Crystal, Symmetry, Case, Method, E_vac − E_F [eV]
ZrGa3(100) surface, "I4/mmm, tetragonal", film thickness 9.7 Å, DFT-PBEsol, 4.26